crystal & space group & system & functional & remark & result & expt. \\
\hline
Sc$_{3}$Hf$_{2}$N$_{4}$ & C2/m, No. 12 & - & optPBE-vdW & - & near-Fermi-level density of states (DOS, window half-width ≈ 0.4 eV) 0.318 states/eV per atom & - \\
Pd$_{5}$AuSb & P4/mmm, No. 123 & - & SCAN & - & near-Fermi-level density of states (DOS, window half-width ≈ 0.4 eV) 0.528 states/eV per atom & - \\
ScZr3Co8 & R3m & - & r²SCAN & - & near-Fermi-level density of states (DOS, window half-width ≈ 0.4 eV) 1.203 states/eV per atom & - \\
D03 Fe$_{3}$Ge & - & Sn dopant on a Fe site (Sn$_{\mathrm{Fe}}$) (next to 4 Fe and 4 Ge), substitution level 1/24 & BLYP & - & near-Fermi-level density of states (DOS, window half-width ≈ 0.4 eV) 0.846 states/eV per atom; spin polarization ratio near the Fermi energy -25.25 %; total magnetic moment per cell 46.03 μ_B; maximum local spin moment 2.531 μ_B & - \\
Nb2Mn3Rh & P63/mmc & - & HSE06 & - & near-Fermi-level density of states (DOS, window half-width ≈ 0.4 eV) 0.656 states/eV per atom & - \\
Pt$_{2}$Au$_{2}$Cu$_{3}$ & P$\bar{1}$, No. 2 & - & LDA & - & near-Fermi-level density of states (DOS, window half-width ≈ 0.4 eV) 0.452 states/eV per atom & - \\
Sc$_{4}$Si$_{3}$ & I$\bar{4}$3d, No. 220 & - & rev-vdW-DF2 & - & near-Fermi-level density of states (DOS, window half-width ≈ 0.4 eV) 0.532 states/eV per atom & - \\
CsHg & P$\bar{1}$, No. 2 & Cd dopant on a Hg site (Cd$_{\mathrm{Hg}}$) (9-fold site), substitution level 1/16 & HSE06 & - & near-Fermi-level density of states (DOS, window half-width ≈ 0.4 eV) 0.610 states/eV per atom & - \\
NbWMo$_{6}$ & P4/mmm, No. 123 & neutral Mo on the Nb site (Mo$_{\mathrm{Nb}}$), periodic cell with 32 atoms & r2SCAN+SOC & - & near-Fermi-level density of states (DOS, window half-width ≈ 0.4 eV) 0.498 states/eV per atom & - \\
Heusler Co$_{2}$MnGa & Fm$\bar{3}$m, No. 225 & - & r²SCAN & - & near-Fermi-level density of states (DOS, window half-width ≈ 0.4 eV) 0.767 states/eV per atom; spin polarization ratio near the Fermi energy 12.00 %; maximum local spin moment 3.002 μ_B & ordered moment = 3 μB (L21, for Mn) \\
Ta2NbIr & P42/mmc & neutral Ir vacancy, 32-atom cell & r²SCAN & - & near-Fermi-level density of states (DOS, window half-width ≈ 0.4 eV) 0.683 states/eV per atom & - \\
Y$_{4}$CuSeS$_{2}$ & P2/m, No. 10 & - & HSE06 & - & near-Fermi-level density of states (DOS, window half-width ≈ 0.4 eV) 0.438 states/eV per atom & - \\
TiCoPtCu & Pmmm, No. 47 & - & PBEsol & - & near-Fermi-level density of states (DOS, window half-width ≈ 0.4 eV) 0.425 states/eV per atom & - \\
Ba$_{2}$RuAlO$_{6}$ & Fm$\bar{3}$m, No. 225 & - & PBEsol & not the ground state & near-Fermi-level density of states (DOS, window half-width ≈ 0.4 eV) 0.281 states/eV per atom; spin polarization ratio near the Fermi energy 27.86 %; G$_{H}$ 100.0 GPa; E$_{VRH}$ 251.3 GPa; elastic stiffness c11 268.5 GPa; elastic stiffness c12 123.4 GPa & - \\
Ta$_{4}$Mo$_{3}$Ir & Pmmm, No. 47 & neutral Mo vacancy (V$_{\mathrm{Mo}}$) (8-fold site), periodic cell with 32 atoms & r2SCAN+SOC & - & near-Fermi-level density of states (DOS, window half-width ≈ 0.4 eV) 0.577 states/eV per atom & - \\
Ni$_{3}$AuIn$_{2}$ & P$\bar{6}$m2, No. 187 & neutral Au on the In site (Au$_{\mathrm{In}}$) (9-fold site), periodic cell with 36 atoms & LDA & - & near-Fermi-level density of states (DOS, window half-width ≈ 0.4 eV) 0.920 states/eV per atom & - \\
HfZr$_{3}$NbN$_{5}$ & R3m, No. 160 & neutral Zr vacancy (V$_{\mathrm{Zr}}$) (site 1 of 3), periodic cell with 30 atoms & PBEsol & - & near-Fermi-level density of states (DOS, window half-width ≈ 0.4 eV) 0.321 states/eV per atom & - \\
ordered Mo$_{0.125}$W$_{0.875}$N & Imm2, No. 44 & - & r2SCAN+D3(BJ)-ATM & - & near-Fermi-level density of states (DOS, window half-width ≈ 0.4 eV) 0.315 states/eV per atom & - \\
MoCuAl$_{2}$ & Cmmm, No. 65 & neutral Mo vacancy (V$_{\mathrm{Mo}}$), periodic cell with 32 atoms & r2SCAN+rVV10 & - & near-Fermi-level density of states (DOS, window half-width ≈ 0.4 eV) 0.338 states/eV per atom & - \\
YZr$_{2}$Pt$_{9}$ & P4/mmm, No. 123 & neutral Pt vacancy (V$_{\mathrm{Pt}}$) (site 1 of 4), periodic cell with 24 atoms & vdW-DF3-opt1 & - & near-Fermi-level density of states (DOS, window half-width ≈ 0.4 eV) 0.362 states/eV per atom & - \\
Sc3Sb2S & P-3m1 & neutral Sb-on-Sc antisite (next to 6 Sb), 24-atom cell & HSE06 & - & near-Fermi-level density of states (DOS, window half-width ≈ 0.4 eV) 0.263 states/eV per atom & - \\
La$_{3}$AlO & Pm$\bar{3}$m, No. 221 & neutral Al vacancy (V$_{\mathrm{Al}}$), periodic cell with 40 atoms & AM05 & - & near-Fermi-level density of states (DOS, window half-width ≈ 0.4 eV) 0.779 states/eV per atom & - \\
TiNb3S8 & P-3m1 & - & LDA & - & near-Fermi-level density of states (DOS, window half-width ≈ 0.4 eV) 0.484 states/eV per atom; ΔH$_{mix}$ relative to TiS$_{2}$ (P$\bar{3}$m1) and NbS$_{2}$ (P$\bar{3}$m1) 0.796 meV atom⁻¹ & - \\
Sc$_{3}$ZrO & Cm, No. 8 & - & MVS & - & near-Fermi-level density of states (DOS, window half-width ≈ 0.4 eV) 0.941 states/eV per atom & - \\